Simulation summary

1. Cl2La2P2Sr (Cc), (001) biaxial strain, ε = +1%: DFT (PBEsol) energy relative to the unstrained cell 0.779 meV/atom, mean in-plane stress, positive in tension 0.550 GPa
2. C4Ge2Si5Sn (P3m1), -1.5% strain applied along the [1-100] axis: PET-OMat-S (machine-learned potential) energy relative to the unstrained cell 1.534 meV/atom, uniaxial stress, positive in tension -2.152 GPa
3. Co2Fe2N (P4/mmm), (001) biaxial strain, ε = -1.6%: MACE-MPA-0 (machine-learned potential) energy relative to the unstrained cell 5.372 meV/atom, mean in-plane stress, positive in tension -5.304 GPa
4. Na9Ga4 (Cmcm), +3% biaxial strain in the (001) plane, other dimensions held: DFT (PBEsol) energy relative to the unstrained cell 6.235 meV/atom, mean in-plane stress, positive in tension 1.191 GPa
5. Si3Sn (P-4m2), under uniaxial strain of +2.25% in the [110] direction, other dimensions fixed: PET-OMat-S (machine-learned potential) energy relative to the unstrained cell 4.186 meV/atom, uniaxial stress, positive in tension 2.485 GPa
6. C2Si3Sn (P3m1), (0001) biaxial strain, ε = +2.4%: PET-OMat-S (machine-learned potential) energy relative to the unstrained cell 11.19 meV/atom, mean in-plane stress, positive in tension 4.560 GPa
7. HfNb2Mo3N6 (P3m1), +3% uniaxial strain along [1-100]: PET-MAD-S 1.6 (machine-learned potential) energy relative to the unstrained cell 9.973 meV/atom, uniaxial stress, positive in tension 9.804 GPa
8. platinum disulphide, sheet, strained +1% along both in-plane axes: PET-OMAD-S (machine-learned potential) energy relative to the unstrained cell 2.087 meV/atom, mean in-plane stress, positive in tension 0.902 N/m
9. Al8Co4Hf (I4/mmm), (110) biaxial strain, ε = +4.5%: MACE-MPA-0 (machine-learned potential) energy relative to the unstrained cell 44.67 meV/atom, mean in-plane stress, positive in tension 10.68 GPa
10. AlAs4Ga3 (P3m1), +2.4% strain applied along the [0001] axis: DFT-LDA energy relative to the unstrained cell 5.849 meV/atom, uniaxial stress, positive in tension 3.479 GPa
11. CoMoSi (Amm2), +0.5% strain applied along the [001] axis: PET-OMAD-S (machine-learned potential) energy relative to the unstrained cell 0.366 meV/atom, uniaxial stress, positive in tension 1.853 GPa
12. Fe2MnNi3 (Pmmm), (100) biaxial strain, ε = +1.5%: MEAM (force field) energy relative to the unstrained cell 5.143 meV/atom, mean in-plane stress, positive in tension 4.660 GPa
13. CdS6Zn5 (P3m1), +3% (0001) biaxial strain, out-of-plane dimension fixed: Stillinger-Weber (force field) energy relative to the unstrained cell 21.26 meV/atom, mean in-plane stress, positive in tension 5.445 GPa
14. C5Ta3Zr2 (R-3m), -3.6% (0001) biaxial strain, out-of-plane dimension fixed: MACE-MPA-0 (machine-learned potential) energy relative to the unstrained cell 80.11 meV/atom, mean in-plane stress, positive in tension -32.35 GPa
15. YScGaN3 (Cm), +3% biaxial strain in the (001) plane: DFT (PBEsol) energy relative to the unstrained cell 21.30 meV/atom, mean in-plane stress, positive in tension 8.879 GPa
16. N5Nb2TaZr2 (R3m), (0001) biaxial strain, ε = -0.75%: PET-MAD-S 1.6 (machine-learned potential) energy relative to the unstrained cell 1.260 meV/atom, mean in-plane stress, positive in tension -2.277 GPa